With DFT (r2SCAN), we obtain for Sr3Cu2FeO9 (P-3m1) an average atomic basin volume of strontium from Bader analysis of 15.0 Å^3, an average atomic basin volume of copper from Bader analysis of 7.2 Å^3, an average atomic basin volume of iron from Bader analysis of 6.2 Å^3 and an average atomic basin volume of oxygen from Bader analysis of 11.5 Å^3.